DFT (PBEsol) gives LiAg3I4 in I-42m (+3% biaxial strain in the (001) plane, other dimensions held) (remark: without LO-TO splitting) a highest optical phonon frequency at Γ of 230 cm⁻¹. DFT (r2SCAN) predicts that MgZr$_2$Al in P4/mmm has an a-axis length of 3.014 Å, a c lattice constant of 9.179 Å, a density of 4.654 g/cm3 and a ⟨d$_{NN}$⟩ of 2.955 Å. DFT (PBEsol) predicts that LaZr$_3$N$_4$ in Cmmm has a Debye characteristic temperature from elastic data of 595.2 K. OFR2 gives BaPdSi$_3$ in I4mm a mean density of states in a window of roughly ±0.2 eV centred on E$_F$ of 0.376 states/eV per atom. Stillinger-Weber (force field) gives coloradoite (HgTe) (biaxial ε$_∥$ = +2.4%, (001) plane) a ΔE vs. the undeformed cell of 5.597 meV/atom and a mean biaxial stress (tension positive) of 1.091 GPa. r2SCAN+rVV10 predicts that AlGaSb$_2$O$_8$ in P2 (biaxial ε$_∥$ = +1%, (001) plane) has an average volume per atom of 10.3 Å3/atom. DD-RSH-CAM gives ScI$_3$ in R-3 (+3% biaxial strain in (0001), no Poisson relaxation) a computed band gap of 4.08 eV. DFT (PBEsol) gives In3AlAsSb3 in Amm2 a G$_H$ of 23.46 GPa, a Young's modulus (Voigt–Reuss–Hill average) of 60.55 GPa, a polycrystalline Poisson's ratio ν (Hill average) of 0.290, a H$_V$ (empirical estimate) of 3.543 GPa, a longitudinal wave velocity of the polycrystalline aggregate of 3.855 km/s and a polycrystalline shear wave velocity of 2.096 km/s.